DFT results

Compound, Case, Method, Theoretical largest energy gap near the Fermi level [eV], Theoretical highest occupied to lowest unoccupied eigenvalue gap [eV], Cell spin magnetic moment [μ_B], Maximum spin magnetic moment on a single atom [μ_B], lab value
monoclinic ZnMoO4, "germanium at the molybdenum position (Ge(Mo)), 1 of 4 replaced", DFT-HSE06, 2.363, 2.363, 2, 0.833, "undoped ZnMoO4 (wolframite, P2/c): band gap 3.22 eV"